Within r2SCAN+SOC, Na substituting for Zr in rock-salt ZrC (Fm-3m) (1 in 16) is found to have a density of electronic states g(E) within roughly 0.4 eV on either side of the Fermi level of 0.262 states/eV per atom. A Sn substitutional on P (next to 1 La, 2 Sc and 3 Y) in monoclinic LaY2ScP4 (#10) (1/16 substitution) was studied in HSE12s, where its density of electronic states g(E) within roughly 0.4 eV on either side of the Fermi level equals 0.183 states/eV per atom.